| Crystal | Space group | Method | Remark | Energy of mixing ΔE_mix (reference states: Ba2HfSe4 and Sr2HfSe4, both in space group P21/m) [meV per atom] |
|---|---|---|---|---|
| monoclinic BaSr3Hf2Se8 | Pm, No. 6 | DFT-PBEsol | doubtful: the cell and its end members may not have kept one structure | 8.962 |